[r2SCAN] GdScO3 [Imma] (remark: has imaginary modes): wavenumber of the most imaginary phonon mode = -123 cm⁻¹, maximum phonon wavenumber = 713 cm⁻¹
[r²SCAN+U] Ca2MnO4 [I4/mmm] (remark: has imaginary modes): wavenumber of the most imaginary phonon mode = -129 cm⁻¹, maximum phonon wavenumber = 888 cm⁻¹, ωLO,max at Γ = 821 cm⁻¹
[r²SCAN+U] BaNd2CoO5 [Immm] (remark: has imaginary modes): wavenumber of the most imaginary phonon mode = -55 cm⁻¹, maximum phonon wavenumber = 744 cm⁻¹, ωLO,max at Γ = 744 cm⁻¹
[r²SCAN+U] K6Co2O5 [P4_2/mnm] (remark: has imaginary modes): wavenumber of the most imaginary phonon mode = -30 cm⁻¹, maximum phonon wavenumber = 671 cm⁻¹, ωLO,max at Γ = 669 cm⁻¹